First-principles data

compound & space group & system & method & lattice constant a [Å] & lattice constant c [Å] & density [g/cm³] & mean distance to the nearest neighbour [Å] & shortest distance from Si to its first shell of neighbours [Å] & longest distance from Si to its first shell of neighbours [Å] \\
\hline
tetragonal Si$_{5}$C & I-4m2 & under an applied pressure of 5 GPa & r2SCAN & 3.530 & 15.24 & 2.666 & 2.137 & 2.017 & 2.269 \\